First-principles data

We ran DFT-PBE on ordered Zn₀.₅Cd₀.₅Sc₂O₄ (R3m, rhombohedral) (remark: doubtful: it includes the strain energy of another functional's geometry) and found that its energy of mixing from CdSc2O4 and ZnSc2O4 in the R3m structure is 34.18 meV/atom. When FeCoNi₂(110) (Pmmm, orthorhombic) (film thickness 4.0 Å) is calculated with DFT-r2SCAN, the work function is 5.03 eV. We ran rev-vdW-DF2 on FePtSi2 (P21) (remark: doubtful: it includes the strain energy of another functional's geometry) and found that its energy of formation is -0.42 eV per atom. We ran WC on ordered Cd₀.₅Zn₀.₅Te (P3m1, trigonal) and found that its theoretical band gap is 0.60 eV. We ran rev-vdW-DF2 on polar orthorhombic zirconia(100) (film thickness 13.1 Å) and found that its electron affinity is 3.93 eV. When ZrO2 (phase not stated) is measured, the electron affinity is 2.5 eV. We ran DFT-PBEsol on the (110) surface of Sb2AsS2 (C2/m) (11.0 Å film) and found that its electron affinity is 4.79 eV. We ran DFT-PBEsol on rhombohedral antimony (R3̄m, rhombohedral) and found that its density of states within about 0.4 eV of the Fermi level is 0.255 states/eV per atom. We ran DFT-PBE on a neutral La monovacancy (VLa) in La₃AgGeS₇ (P6₃, hexagonal) (24 atoms per supercell) (remark: doubtful: the moment doesn't fit the electron count, so bands are partly filled on this k-mesh) and found that its net spin moment of the cell is 0.807 μB and its largest spin moment on one atom is 0.145 μB. When Ge2NBr (Pmn21) is calculated with rVV10, the mean electron mass is 0.44 electron masses. When titanium disilicide(010) (Immm, orthorhombic) (film thickness 5.1 Å) is calculated with DFT-r2SCAN, the surface energy is 1.95 J/m². When Sc₂S₂Se(100) (I4̄m2, tetragonal) (film thickness 3.8 Å) is calculated with DFT (LDA), the mean distance to the nearest neighbour is 2.419 Å, the distance between the film's outermost nuclei is 3.209 Å and the shortest distance between two atoms is 2.305 Å. We ran DFT-r2SCAN on ordered Sn₀.₂₅Si₀.₂₅Ge₀.₅O₂ (P1̄, triclinic) and found that its density is 6.061 g/cm³, its mean distance to the nearest neighbour is 1.841 Å, its lattice constant a is 4.461 Å, its lattice constant b is 5.293 Å, its lattice constant c is 5.295 Å and its mean distance from Ge to its 6 nearest neighbours is 1.901 Å. When Nb₂Mo₃(100) (C2/m, monoclinic) (film thickness 6.5 Å) is calculated with r2SCAN+SOC, the work function is 4.00 eV. We ran DFT-r2SCAN on CrB-type tantalum monoboride(001) (film thickness 6.3 Å) and found that its work function is 3.64 eV. In experiments on TaB (Cmcm), the work function is 2.89 eV. When the (11-20) surface of ScCoTeSe (P3m1) (7.4 Å film) is calculated with BLYP, the theoretical band gap is 0.00 eV. When W2HfSnS8 (Pmm2) is calculated with PBE+D3(BJ), the density of states within about 0.4 eV of the Fermi level is 0.417 states/eV per atom. When zinc-blende gallium bismuthide(110) (film thickness 9.0 Å) is calculated with vdW-DF-cx, the electron affinity is 3.81 eV. We ran MACE-MPA-0 (machine-learned potential) on ordered MgSi₀.₅Ge₀.₅O₃ (Cm, monoclinic) and found that its transverse speed of sound in a polycrystal is 4.388 km/s and its elastic Debye temperature is 654.0 K. When a neutral Ga vacancy in InGaZnO4 (R3m) (28-atom cell) is calculated with DFT-PBEsol, the net spin moment of the cell is 3 μB and the largest spin moment on one atom is 0.391 μB. We ran DFT-PBEsol on ordered Al₀.₇₅Ga₀.₂₅N (Pm3̄m, cubic) and found that its volume is 8.6 Å³ per atom. When V substituting for Mo in WMoSSe3 (P3m1) (1 in 4) is calculated with PET-OMat-S+D3(BJ) (machine-learned potential), the substitution energy is -0.16 eV. We ran HSE06@PBE on ordered CdS₀.₅Se₀.₅(112̄0) (P3m1, trigonal) (film thickness 4.3 Å) and found that its theoretical band gap is 3.06 eV. When ZrWC (P3m1) is calculated with PET-MAD-S 1.6 (machine-learned potential), the energy of formation is -0.42 eV per atom. When 4H-gold(0001) (P6₃/mmc, hexagonal) (film thickness 16.7 Å) is calculated with DFT-PBE, the surface energy is 0.70 J/m². Experimentally, Au (fcc, Fm-3m) has a mean surface energy of 1.4 J/m². We ran vdW-DF on 2H-vanadium disulfide and found that its density of states within about 0.2 eV of the Fermi level is 0.391 states/eV per atom, its spin polarisation near the Fermi level is -39.82 % and its largest spin moment on one atom is 0.801 μB. We ran PBEsol+U on BaSrGaVO₆ (F4̄3m, cubic) (remark: doubtful: it includes the strain energy of another functional's geometry) and found that its energy of mixing from Ba2GaVO6 and Sr2GaVO6 in the Fm-3m structure is 8.361 meV/atom. When B replacing C (BC) in Ta₃AlC₂ MAX phase (site fraction 1/16) is calculated with DFT-PBE, the lattice constant a is 3.108 Å, the lattice constant c is 19.24 Å, the mean distance from the doped site to its 6 nearest neighbours is 2.223 Å and the change in volume per atom is 0.370 %. When Pb₃Sn₂SeTe₄(100) (I4mm, tetragonal) (film thickness 6.7 Å) is calculated with DFT-PBEsol, the surface energy is 0.44 J/m². When Rb2SbBr6 (Fm-3m) is calculated with DFT-PBEsol, the density of states within about 0.2 eV of the Fermi level is 0.320 states/eV per atom. We ran DFT (LDA) on BaZrGe2 (Pmn21) and found that its density of states within about 0.2 eV of the Fermi level is 0.607 states/eV per atom. We ran DFT-PBEsol on ordered Sc₀.₆Al₀.₄N (C2/m, monoclinic) and found that its mean distance from Al to its 6 nearest neighbours is 2.110 Å. When Mg2In3AlO8 (R-3m) is calculated with DFT-HSE06, the theoretical widest gap near the Fermi level is 3.767 eV and the theoretical gap between filled and empty levels is 3.767 eV.